Sc2O2S [P63/mmc] was studied in r2SCAN, where its frequency of the most intense IR-active phonon equals 418 cm-1, its integrated intensity of the strongest infrared absorption band equals 2743 km/mol, its ΣI_IR equals 5125 km/mol and its maximum polar LO phonon wavenumber equals 620 cm-1.
Within r2SCAN, kesterite Cu2BeSnSe4 is found to have a frequency of the most intense IR-active phonon of 456 cm-1, an integrated intensity of the strongest infrared absorption band of 796 km/mol, a ΣI_IR of 1785 km/mol and a maximum polar LO phonon wavenumber of 467 cm-1.
Cu2GaBS4 [I-4] was studied in r2SCAN, where its frequency of the most intense IR-active phonon equals 599 cm-1, its integrated intensity of the strongest infrared absorption band equals 1026 km/mol, its ΣI_IR equals 2331 km/mol and its maximum polar LO phonon wavenumber equals 622 cm-1.
Tl6SeI4 [P4/mnc] was studied in r2SCAN+rVV10 and r2SCAN, where its frequency of the most intense IR-active phonon equals 61 cm-1, its integrated intensity of the strongest infrared absorption band equals 414 km/mol, its ΣI_IR equals 1286 km/mol and its maximum polar LO phonon wavenumber equals 141 cm-1.
Bi2RuO5 [P21/c] was studied in PBEsol+U, where its frequency of the most intense IR-active phonon equals 662 cm-1, its integrated intensity of the strongest infrared absorption band equals 1256 km/mol, its ΣI_IR equals 9522 km/mol and its maximum polar LO phonon wavenumber equals 707 cm-1.
Li3Nb4O12 [P1] was studied in r2SCAN and HSE06, where its frequency of the most intense IR-active phonon equals 552 cm-1, its integrated intensity of the strongest infrared absorption band equals 4812 km/mol, its ΣI_IR equals 31615 km/mol and its maximum polar LO phonon wavenumber equals 918 cm-1.
Within r2SCAN and HSE06, LuRuO4 [P21/c] is found to have a frequency of the most intense IR-active phonon of 439 cm-1, an integrated intensity of the strongest infrared absorption band of 1573 km/mol, a ΣI_IR of 9824 km/mol and a maximum polar LO phonon wavenumber of 782 cm-1.
Ba7Ti(BO3)6 [R-3] was studied in r2SCAN, where its frequency of the most intense IR-active phonon equals 1119 cm-1, its integrated intensity of the strongest infrared absorption band equals 6755 km/mol, its ΣI_IR equals 29167 km/mol and its maximum polar LO phonon wavenumber equals 1348 cm-1.
Within r2SCAN+U, terbium cobaltite (TbCoO3) [Pnma] is found to have a frequency of the most intense IR-active phonon of 529 cm-1, an integrated intensity of the strongest infrared absorption band of 695 km/mol, a ΣI_IR of 3842 km/mol and a maximum polar LO phonon wavenumber of 691 cm-1.
Within r2SCAN, NASICON-type calcium zirconium phosphate is found to have a frequency of the most intense IR-active phonon of 967 cm-1, an integrated intensity of the strongest infrared absorption band of 9654 km/mol, a ΣI_IR of 41618 km/mol and a maximum polar LO phonon wavenumber of 1252 cm-1.
gallium(III) telluride (Ga2Te3) [I41md] was studied in r2SCAN+rVV10 and r2SCAN, where its frequency of the most intense IR-active phonon equals 174 cm-1, its integrated intensity of the strongest infrared absorption band equals 326 km/mol, its ΣI_IR equals 673 km/mol and its maximum polar LO phonon wavenumber equals 261 cm-1.
Within r2SCAN, BaSr(SeO4)2 [R-3] is found to have a frequency of the most intense IR-active phonon of 854 cm-1, an integrated intensity of the strongest infrared absorption band of 1881 km/mol, a ΣI_IR of 4516 km/mol and a maximum polar LO phonon wavenumber of 909 cm-1.
MgO [Pm-3m] was studied in r2SCAN, where its frequency of the most intense IR-active phonon equals 120 cm-1, its integrated intensity of the strongest infrared absorption band equals 1386 km/mol, its ΣI_IR equals 1386 km/mol and its maximum polar LO phonon wavenumber equals 628 cm-1. Measurements on MgO (Fm-3m) find a zone-centre LO phonon of 725 cm⁻¹ (295 K, from zero of dielectric function, infrared reflectivity fit).
silver gallium oxide (AgGaO2) [I-42d] was studied in r2SCAN, where its frequency of the most intense IR-active phonon equals 458 cm-1, its integrated intensity of the strongest infrared absorption band equals 751 km/mol, its ΣI_IR equals 2087 km/mol and its maximum polar LO phonon wavenumber equals 730 cm-1.
CdSiAsP [Cc] was studied in r2SCAN, where its frequency of the most intense IR-active phonon equals 470 cm-1, its integrated intensity of the strongest infrared absorption band equals 323 km/mol, its ΣI_IR equals 1286 km/mol and its maximum polar LO phonon wavenumber equals 490 cm-1.
θ-Al2O3 [C2/m] was studied in r2SCAN, where its frequency of the most intense IR-active phonon equals 514 cm-1, its integrated intensity of the strongest infrared absorption band equals 722 km/mol, its ΣI_IR equals 3827 km/mol and its maximum polar LO phonon wavenumber equals 961 cm-1.